neutral H atom interacting with a neutral Cr atom in vacuum, ΔE = E_pair − ΣE_atom, lowest electronic state identified by scalar-relativistic PBE0 (remark: not checked against measurements) => E_int at R = 1.2 Å -0.141 eV, E_int at R = 1.3 Å -1.119 eV
ZnHf2 in I4/mmm by RPBE//rev-vdW-DF2 (remark: not checked against measurements) => Gibbs free energy of formation at 200 °C (harmonic approximation) -0.162 eV/atom, Gibbs free energy of formation at 300 °C (harmonic approximation) -0.160 eV/atom, Gibbs free energy of formation at 400 °C (harmonic approximation) -0.158 eV/atom
tantalum(III) nitride in P-6m2, structure type: WC by r2SCAN => Bader charge of Ta (on the site beside 6 N) 1.64 e, Bader charge of N (on the site beside 6 Ta) -1.64 e
homogeneous gas reaction in which PtCl2(CO)2 and Zn(C2H5)2 swap ligands to yield Pt(C2H5)Cl(CO)2 and Zn(C2H5)Cl by transition-state theory with Eckart tunneling on ωB97M-V//ωB97X-D3(BJ) (remark: not checked against measurements) => common logarithm of the high-pressure limiting rate coefficient in cm³ molecule⁻¹ s⁻¹ at 100 °C -19.3, common logarithm of the high-pressure limiting rate coefficient in cm³ molecule⁻¹ s⁻¹ at 200 °C -18.6, common logarithm of the high-pressure limiting rate coefficient in cm³ molecule⁻¹ s⁻¹ at 300 °C -18.1, common logarithm of the high-pressure limiting rate coefficient in cm³ molecule⁻¹ s⁻¹ at 400 °C -17.7